Simulation summary

Q: What does HSE06+D3(BJ) give for a neutral Te interstitial in HfTe2 (P63mc) (24-atom cell)?
A: The D(E) averaged from about 0.4 eV below to about 0.4 eV above EF is 0.310 states/eV per atom.

Q: What does DFT-r2SCAN give for ordered Sr2AlGeAs0.5P0.5 (Pm)?
A: The isotropic aggregate VS is 2.424 km s⁻¹ and the Debye temperature from elastic constants is 260.1 K.

Q: What does DFT-PBEsol give for TiMo2 (P-3m1)?
A: The formation energy is -0.1 eV per atom.

Q: What does DFT-r2SCAN give for the (001) face of TiV3 (Cmcm) (8.4 Å film)?
A: The average nearest-neighbor distance ⟨dNN⟩ is 2.409 Å, the film thickness measured between the outermost atomic centers is 6.407 Å and the smallest interatomic separation is 2.324 Å.